Simulation summary

When ordered Ta₀.₅Nb₀.₅N [P6̄m2, hexagonal] is calculated with PBE, the K0 is 332 GPa.
When Al1 La1 Lu1 O6 Sc1 [R3, rhombohedral] is calculated with SevenNet-l3i5 (machine-learned potential), the K0 is 149 GPa.
When rubidium aluminate [Fd3̄m, cubic] (lattice parameters set to CsAlO₂ values) is calculated with WC, the K0 is 85 GPa.
When TiGe [Fm-3m] (on the lattice of ZrGe) is calculated with PET-MAD-S 1.6 (machine-learned potential), the K0 is 45 GPa.
When TlInSe2 [I4/mcm] is calculated with r2SCAN, the K0 is 28 GPa.
When ordered BiSbS₀.₅Te₂.₅ [C2/m, monoclinic] is calculated with MACE-MPA-0+D3(BJ) (machine-learned potential), the K0 is 34 GPa.
When BaSe (Fm-3m) is measured, the bulk modulus is 39.6 GPa (298 K, isothermal). When B1 barium selenide is calculated with PBEsol, the K0 is 40 GPa.
When Al2 As1 Ga1 N2 [Imm2, orthorhombic] is calculated with PBE, the K0 is 124 GPa.
When Fe1 Mn1 Ni2 [Pmmm, orthorhombic] is calculated with SevenNet-l3i5 (machine-learned potential), the K0 is 141 GPa.
We ran MACE-MPA-0 (machine-learned potential) on Au1 Cr4 In1 Te8 [F4̄3m, cubic] and found that its K0 is 53 GPa.
We ran PBEsol on ordered In₀.₅Ga₀.₅N [P3m1, trigonal] and found that its K0 is 155 GPa.
In the lab, Sb (R-3m) shows a bulk modulus of 38.3 GPa (298 K). When simple cubic antimony is calculated with LDA, the K0 is 66 GPa.
Measurements on Co (Fm-3m) find a bulk modulus of 187 GPa (fcc). We ran LDA on cobalt [Fm3̄m, cubic] and found that its K0 is 269 GPa.
We ran PBEsol on Ge3Sn [P-4m2] (remark: doubtful: the k-mesh, or the interpolation on it, may be too coarse) and found that its K0 is 58 GPa.
We ran PET-OMat-S (machine-learned potential) on ordered HgSe₀.₅Te₀.₅ [R3m, rhombohedral] and found that its K0 is 36 GPa.
When N2 Nb1 Ti1 [P4/mmm, tetragonal] (lattice parameters set to HfTiN₂ values) is calculated with PBEsol, the K0 is 253 GPa.
When Al1 In5 P6 [Pm, monoclinic] is calculated with PET-MAD-S 1.6+D3(BJ) (machine-learned potential), the K0 is 69 GPa.
When In1 N7 Sc3 Y3 [R3m, rhombohedral] is calculated with PET-OMat-S (machine-learned potential), the K0 is 167 GPa.
When Ag5 Mg1 P1 [P4/mmm, tetragonal] is calculated with PET-OMat-S (machine-learned potential), the K0 is 76 GPa.
When WMo3Co4 [P-6m2] is calculated with MACE-MPA-0 (machine-learned potential), the K0 is 244 GPa.
When CaNi2 [Fd-3m] (on the lattice of CaPd2) is calculated with PBE, the K0 is 29 GPa.
We ran PET-MAD-S 1.6 (machine-learned potential) on ordered Sc₀.₅Ga₀.₃₇₅Al₀.₁₂₅N [P4̄, tetragonal] and found that its K0 is 163 GPa.
Experiment gives SrSi2 (P4132) a bulk modulus of 50.3 GPa (SrSi2 type). When SrSi2 [P4132] is calculated with PET-OMAD-S (machine-learned potential), the K0 is 58 GPa.
We ran EAM (force field) on Al1 Cu2 Pt1 [P2/m, monoclinic] (remark: doubtful: it relaxed to a cell whose proportions differ from the given one's by over 8%) and found that its K0 is 126 GPa.